Sr3CrTaO7 [I4mm] | PBE+U | a-axis length 3.993 Å | unit-cell parameter c 20.94 Å
ordered Cd0.5Hg0.5Se [R3m], biaxial ε∥ = -2%, (0001) plane | r²SCAN | a-axis length 4.277 Å | unit-cell parameter c 21.71 Å | mass per unit volume 6.822 g/cm3 | mean nearest-neighbour distance 2.648 Å | minimum distance from Se to its nearest neighbors 2.640 Å | first-shell Se bond distance (max.) 2.662 Å
NbSi7C8 [P3m1] | PBEsol | a-axis length 3.103 Å | unit-cell parameter c 20.70 Å | mass per unit volume 3.710 g/cm3 | mean nearest-neighbour distance 1.901 Å | minimum distance from Si to its nearest neighbors 1.881 Å | first-shell Si bond distance (max.) 1.909 Å
NaCl, under 3 GPa pressure | r²SCAN | a-axis length 5.425 Å | mass per unit volume 2.432 g/cm3 | mean nearest-neighbour distance 2.712 Å | minimum distance from Na to its nearest neighbors 2.712 Å | first-shell Na bond distance (max.) 2.712 Å | volumetric strain -8.417 % [experiment: NaCl (cubic, Fm-3m) at ambient pressure: a = 5.64 Å; NaCl (halite, Fm-3m) at ambient pressure: density 2.165 g/cm³ (298 K)]